DFT results

A substitutional Pb impurity at the In site (PbIn) (next to 4 P) in In₂PAs (P4̄m2) (doped with 6.25% lead) was studied in LDA, where its lattice parameter along the a axis equals 4.208 Å, its c-axis lattice parameter equals 11.85 Å, its ⟨d_NN⟩ (dopant site, 4-fold coordination) equals 2.669 Å and its ΔV/V (per-atom volumes) equals 1.494 %.
FeCoNi (P3m1) was studied in EAM (force field), where its average volume per atom equals 11.2 A^3/atom.
PtCuAsS₂ (Cmc2₁) was studied in PBEsol (remark: doubtful: the average over energy may be far from the value at the Fermi level itself, and can even change the other way), where its N(E) within ~0.4 eV of E_F equals 0.209 states/eV per atom.
Within SevenNet-l3i5 (machine-learned potential), Ta₃Ge₄Si₂ (C222) is found to have a lowest optical phonon frequency at Γ (imaginary shown as negative) of 101.4 cm⁻¹.